First-principles data

monoclinic HfO2, As substituting for O (As_O), on the O site with 3 Hf neighbours at a mean 2.08 Å, net spin 0 μB at charge +3 and 1 μB at charge +2, in a metastable form at charge +3
functional: r2SCAN
remark: it has rearranged away from the named sites; one charge is never the lowest (negative U); such energies were too low in their lab check
vertical emission energy for radiative capture of an electron by the defect in charge state +3: 1.06 eV
vertical photoionization energy for electron emission from charge state +2: 4.07 eV